Computed values

1. an O vacancy near the interface of amorphous SiO2 on amorphous InGaZnO4, 6.4 Å into the amorphous InGaZnO4 from interface 1, at a site bonded to 1 Ga + 1 In + 1 Zn: HISS (remark: one site in one model; one charge is only metastable; the glass itself may hold the carrier; a nearby site is lower; a lower state of another sort isn't counted; a lower structure may be missing; the same calculation in HSE06 missed its lab check) E(+2/+1) − E_V, with E_V of amorphous InGaZnO4 3.77 eV